formula & symmetry & case & theory & remark & result \\
\hline
Ge & I41/amd, No. 141 & neutral fluorine at an interstitial site (F_i), (001)-oriented, in-plane biaxial strain of +1%, supercell size 32 atoms & GFN1-xTB (tight binding) & - & average DOS within approximately ±0.4 eV of the Fermi level 0.122 states/eV per atom \\
Pt2Mo-type Ni2V(010) slab & Immm, No. 71 & 8.9 Å thin film & PW91 & - & average DOS within approximately ±0.2 eV of the Fermi level 1.325 states/eV per atom \\
AlNiCoRu & F-43m, No. 216 & neutral nickel on the cobalt site (Ni_Co), 32-atom host supercell, chemical potentials taken from the elemental phases & MS2 & doubtful: it includes the strain energy of another functional's geometry & formation enthalpy -0.28 eV \\
ordered GaSb0.25P0.75 & P-43m, No. 215 & - & WC & - & atomic volume 22.4 Å³/atom \\
BiNa & - & (110) slab, ≈12-Å-thick layer, film plane {100} in the underlying cubic frame & PBE+rVV10L & - & computed bandgap 0.00 eV \\
Al3Cu & C2/m, No. 12 & silicon on the aluminum site (Si_Al) (next to 8 Al and 4 Cu), substituted fraction x = 1/27 & GGA-PBEsol & - & substitutional energy 0.34 eV \\
CaMgC4 & Cm & neutral C vacancy (site 4 of 4), 24-atom cell & PBE0@PBE & - & computed largest gap near EF 2.322 eV; computed highest occupied to lowest unoccupied eigenvalue gap 2.322 eV; total spin magnetic moment of the cell 2 μ_B; max. atomic spin moment ms 0.468 μ_B \\
Mo2S2SeTe & - & As substituting for Se in a sheet, 25% As & DFT-LDA & - & computed largest gap near EF 1.034 eV; computed highest occupied to lowest unoccupied eigenvalue gap 0.000 eV \\